Computed values

When RbSn2F5 (No. 44) is calculated with r²SCAN+rVV10, the density is 4.90 g/cm³ and the cohesive energy is 4.15 eV/atom. When CsKNa (No. 129) is calculated with r²SCAN+rVV10, the density is 1.44 g/cm³, the energy above competing phases is 41 meV/atom, the cohesive energy is 0.90 eV/atom and the states at Fermi level is 0.82 per eV per atom. When Ti3Sn4Ge2F24 (No. 5) is calculated with rev-vdW-DF2, the density is 4.05 g/cm³ and the energy above competing phases is -3 meV/atom. We ran r²SCAN+D4 on rhodium oxyhydroxide (RhO(OH)) (No. 160) and found that its density is 6.14 g/cm³ and its energy above competing phases is 58 meV/atom. We ran r²SCAN+rVV10 on sodium niobate (NaNbO3) (No. 161) and found that its density is 4.60 g/cm³ and its cohesive energy is 6.07 eV/atom. Experiment gives NaNbO3 (orthorhombic, Pbcm) a density of 4.55 g/cm³. We ran r²SCAN on Li2Th5As2O8 (I4/mmm) and found that its density is 8.83 g/cm³, its energy above competing phases is 1 meV/atom and its cohesive energy is 6.94 eV/atom. We ran r²SCAN on half-Heusler copper manganese antimonide and found that its density is 7.08 g/cm³, its energy above competing phases is 28 meV/atom, its cohesive energy is 3.35 eV/atom and its states at Fermi level is 0.07 per eV per atom. We ran r²SCAN+rVV10 on NaAg3Sc4S8 (No. 164) and found that its density is 4.24 g/cm³, its energy above competing phases is 11 meV/atom and its cohesive energy is 4.83 eV/atom. We ran r²SCAN+rVV10 on LiSm3SiS7 (No. 173) and found that its density is 4.78 g/cm³ and its energy above competing phases is -42 meV/atom. When it is measured, the density is 4.8 g/cm³ (hexagonal, calculated from lattice parameters). We ran r²SCAN+rVV10 on SnBr2 (P-3m1) and found that its density is 4.57 g/cm³ and its cohesive energy is 2.92 eV/atom. Experiment gives SnBr2 (Pnma) a density of 4.923 g/cm³ and a cohesive energy of 2.71 eV per atom (heats of formation). We ran GGA-PBEsol on MgRh4Al3 (P4/mmm) and found that its density is 7.97 g/cm³ and its states at Fermi level is 0.17 per eV per atom. When BaSr2Br5Cl (No. 6) is calculated with r²SCAN, the density is 4.51 g/cm³, the energy above competing phases is 13 meV/atom and the cohesive energy is 4.04 eV/atom. We ran r²SCAN+rVV10 on LaYAs4 (Cc) and found that its density is 6.19 g/cm³, its energy above competing phases is 57 meV/atom and its cohesive energy is 4.65 eV/atom. When Li5Al7H4 (No. 166) is calculated with r²SCAN+rVV10, the density is 1.96 g/cm³, the cohesive energy is 2.96 eV/atom and the states at Fermi level is 0.166 per eV per atom. We ran r²SCAN on PtAuAl4 (P4/mmm) and found that its density is 7.84 g/cm³, its energy above competing phases is -11 meV/atom, its cohesive energy is 4.65 eV/atom and its states at Fermi level is 0.34 per eV per atom. When LuSbTe (P4/nmm) is calculated with r²SCAN, the density is 8.65 g/cm³, the energy above competing phases is 32 meV/atom, the cohesive energy is 4.15 eV/atom and the states at Fermi level is 0.16 per eV per atom. We ran r²SCAN on Ag2PbBr4 (C2/m) and found that its density is 5.94 g/cm³ and its energy above competing phases is 25 meV/atom. When Sr2CuBeSi2 (P-6m2) is calculated with r²SCAN, the density is 3.80 g/cm³, the energy above competing phases is 67 meV/atom and the states at Fermi level is 0.25 per eV per atom. We ran r²SCAN on BaIn2 (No. 74) and found that its density is 6.23 g/cm³, its energy above competing phases is -74 meV/atom, its cohesive energy is 2.93 eV/atom and its states at Fermi level is 0.19 per eV per atom. We ran r²SCAN on Pr2ScIrO6 (No. 14) and found that its density is 7.98 g/cm³ and its energy above competing phases is 27 meV/atom. We ran r²SCAN on Ca4Ga2As2S3 (No. 160) and found that its density is 3.55 g/cm³, its energy above competing phases is 76 meV/atom and its cohesive energy is 4.22 eV/atom. We ran r²SCAN on pyrochlore Pr2Hf2O7 and found that its density is 8.11 g/cm³ and its energy above competing phases is -69 meV/atom. When Ta10Rh5H4 (No. 136) is calculated with r²SCAN+rVV10, the density is 15.11 g/cm³, the energy above competing phases is 82 meV/atom, the cohesive energy is 6.66 eV/atom and the states at Fermi level is 0.69 per eV per atom. When inverse spinel Zn2SnO4 (Imma) is calculated with r²SCAN, the density is 6.42 g/cm³, the energy above competing phases is 19 meV/atom and the cohesive energy is 4.23 eV/atom. In experiments on Zn2SnO4 (spinel, Fd-3m), the density is 6.393 g/cm³ (X-ray density). We ran r²SCAN+rVV10 on LiGaSiTe4 (No. 82) and found that its density is 4.81 g/cm³, its energy above competing phases is 2 meV/atom and its cohesive energy is 3.23 eV/atom. We ran r²SCAN on HfMoSb (No. 139) and found that its density is 10.39 g/cm³, its cohesive energy is 5.22 eV/atom and its states at Fermi level is 0.17 per eV per atom. We ran r²SCAN+rVV10 on Rb2S3 (Cmc21) and found that its density is 3.01 g/cm³, its energy above competing phases is -43 meV/atom and its cohesive energy is 3.15 eV/atom. In experiments on Rb2S3 (Cmc21), the density is 2.68 g/cm³. We ran r²SCAN+rVV10 on LiSr2Sn3 (No. 63) and found that its density is 4.62 g/cm³, its cohesive energy is 3.26 eV/atom and its states at Fermi level is 0.207 per eV per atom. We ran r²SCAN on Zr3P2Te (P63/mmc) and found that its density is 6.27 g/cm³, its energy above competing phases is 74 meV/atom, its cohesive energy is 5.71 eV/atom and its states at Fermi level is 0.68 per eV per atom. We ran r²SCAN+rVV10 on NaAgSc2O4 (No. 164) and found that its density is 4.71 g/cm³, its energy above competing phases is 1 meV/atom and its cohesive energy is 5.86 eV/atom. We ran r²SCAN on ordered AuGa0.5Al1.5 (No. 122) and found that its density is 8.30 g/cm³, its energy above competing phases is 3 meV/atom, its cohesive energy is 3.83 eV/atom and its states at Fermi level is 0.31 per eV per atom. When ThGeTe4 (No. 36) is calculated with r²SCAN+D4, the density is 6.59 g/cm³ and the energy above competing phases is 32 meV/atom.